Compound & Symmetry & System & Theory & Remark & Result \\
\hline
C & Fd$\bar{3}$m & slip by 1/6[11-2] on (111), glide set, free-electron concentration of 2×10²⁰ cm⁻³ & LDA on r2SCAN geometries & not checked against measurements & unstable SFE with out-of-plane relaxation only 5597 mJ/m²; generalized stacking fault energy (GSFE) at the end of the slip path, relaxed only normal to the fault plane 278 mJ/m² \\
Os & P6$_3$/mmc & slip by 1/3[-12-10] on (10-10), ε$_{zz}$ = −3% (z ∥ plane normal), enthalpy at the corresponding fixed σ$_{zz}$ & RPBE on r2SCAN geometries & not checked against measurements & unstable SFE with both in-plane and out-of-plane relaxation 1839 mJ/m² \\
TiAl & P4/mmm & slip by 1/6[11-2] on (111), biaxially compressed by 2% in the plane & r²SCAN & not checked against measurements; a lower, probably false magnetic state was set aside & unstable SFE with out-of-plane relaxation only 333 mJ/m²; position of the unstable stacking fault as a fraction of the slip vector (normal relaxation only) 0.65; generalized stacking fault energy (GSFE) at the end of the slip path, relaxed only normal to the fault plane 216 mJ/m² \\
BeSe & F$\bar{4}$3m & slip by 1/2[1-10] on (110) & PBEsol on r2SCAN geometries & not checked against measurements & unstable SFE with out-of-plane relaxation only 1654 mJ/m² \\